* tantalum niobium carbide TaNb2C3 in P-3m1: PET-MAD-S 1.6 (machine-learned potential) (remark: without LO-TO splitting) highest phonon wavenumber at q = 0 (without LO–TO splitting) 564 1/cm
* 3R-CaGe2 in R-3m: DFT (PBEsol) (remark: without LO-TO splitting) highest phonon wavenumber at q = 0 (without LO–TO splitting) 226 1/cm